Formula & Case & Functional & Remark & Result \\
\hline
amorphous SiO$_{2}$ surface with an OH density of 4.1 nm⁻² & reaction O-SiH(NMe2)2* + H2O → O-SiH(NMe2)(OH)* + HNMe2 (co-reactant's ligand exchange; following O-H* + SiH(NMe2)3 → O-SiH(NMe2)2* + HNMe2; the grafted Si is bonded to one O of the surface), cell cross-section 1.45 nm² parallel to the surface & transition-state theory on ωB97M-V//r²SCAN+rVV10 with a CCSD(T) cluster correction & r2SCAN+rVV10 missed its lab check on barriers; a higher saddle may lie on the way; one patch of a glass that a learned potential made & log₁₀ of the rate of crossing the barrier from the gas, per free site, in s⁻¹, at p = 1 Torr and T = 100 °C 2.2; log₁₀ of the rate of crossing the barrier from the gas, per free site, in s⁻¹, at p = 1 Torr and T = 200 °C 2.4; log₁₀ of the rate of crossing the barrier from the gas, per free site, in s⁻¹, at p = 1 Torr and T = 300 °C 2.5; log₁₀ of the rate of crossing the barrier from the gas, per free site, in s⁻¹, at p = 1 Torr and T = 400 °C 2.6; log10 k (s⁻¹) for barrier crossing from the adsorbed state, 100 °C 7.2; log10 k (s⁻¹) for barrier crossing from the adsorbed state, 200 °C 8.5 \\
Si$_{0.5}$Ge$_{0.5}$(100) (2×1) reconstruction with one H on each atom of the dimers & etch step (*Ge)2Ge(OH)2 + H2O(g) → (*Ge)Ge(OH)3 + *GeH (H2O breaking the Ge-Ge back bond; once the site has reacted with 1 H2O), simulation cell with a 1.22 nm² cross-section parallel to the surface & transition-state theory on rev-vdW-DF2//r²SCAN+rVV10 & r2SCAN+rVV10 missed its lab check on barriers; one random arrangement of the alloy & log10 of the rate per vacant site in s⁻¹ for barrier crossing from the gas phase, 1 Torr and 25 °C -14.1; log10 of the rate per vacant site in s⁻¹ for barrier crossing from the gas phase, 1 Torr and 250 °C -7.0; log10 of the rate per vacant site in s⁻¹ for barrier crossing from the gas phase, 1 Torr and 600 °C -3.0; log10 k (k in s⁻¹) at 25 °C, starting from the adsorbed state -10.2; log10 k (k in s⁻¹) at 250 °C, starting from the adsorbed state -0.3; log10 k (k in s⁻¹) at 600 °C, starting from the adsorbed state 5.0 \\
β-Si3N4(0001) with 6.0 NH2 and 6.0 NH per nm² & etch step (*N)2SnF2 + HCl(g) → (*N)SnClF2 + *NH (HCl breaking the Sn-N back bond; once the site has reacted with 1 HF; Sn in place of the reacting Si atom; the site also has a dative bond to *NH2), 1.50 nm² cell & transition-state theory on HSE06-D3(BJ)//r²SCAN+rVV10 with a ωB97M-V cluster correction & r2SCAN+rVV10 missed its lab check on barriers; a higher saddle may lie on the way & base-10 logarithm of the reaction rate in s⁻¹ per unoccupied site, starting from the gaseous reactant at 1 Torr and 250 °C -17.6; base-10 logarithm of the reaction rate in s⁻¹ per unoccupied site, starting from the gaseous reactant at 1 Torr and 600 °C -9.8 \\
otherwise H-covered Ge(001)-2×1 & reaction Si2H6(g) → SiH3* + SiH3* (dissociative adsorption; SiH3 goes to the Ge atom and SiH3 to the Sn atom) at the two atoms of one dimer (bare Ge and bare Sn), 2.56 nm² cell & transition-state theory on RPBE//r²SCAN+rVV10 & r2SCAN+rVV10 missed its lab check on barriers & log₁₀ of the rate of crossing the barrier from the gas, per free site, in s⁻¹, at p = 1 Torr and T = 300 °C -6.6; log₁₀ of the rate of crossing the barrier from the gas, per free site, in s⁻¹, at p = 1 Torr and T = 400 °C -5.4; log₁₀ of the rate of crossing the barrier from the gas, per free site, in s⁻¹, at p = 1 Torr and T = 500 °C -4.5 \\